PBE run on Ag2CuSn (Pmm2, #25), +1% biaxial strain in the (001) plane finished: first-shell Cu bond distance (max.) = 3.036 Å, out-of-plane strain normal to (001) = -1.117 %